At the r2SCAN level, a recoiling N atom in Si3N4 (β-Si3N4 structure, on a threefold axis, bonded to 3 Si, 182-atom cell at 0 K, kicked about 3° off the line of one of its bonds, away from that neighbour, 58° from pointing at a bonded neighbour, 92° from the c axis, on a line that passes 1.2 Å from the N atom 2.5 Å ahead, one trajectory after a recoil of 17.2 eV) (remark: not checked against measurements) shows an energy stored in the relaxed damage of 8.47 eV.
According to PBEsol on r²SCAN geometries, a primary O recoil in HfO2 (monoclinic baddeleyite structure, axes a < b < c, β = 99°, bonded to 4 Hf, 192-atom cell at 0 K, kicked about 3° off the line of one of its bonds, towards that neighbour, 3° from pointing at a bonded neighbour, 53° from the c axis, on a line that passes 0.1 Å from the Hf atom 2.1 Å ahead, one trajectory after a recoil of 35.7 eV) (remark: not checked against measurements) has an energy stored in the relaxed damage of 4.74 eV.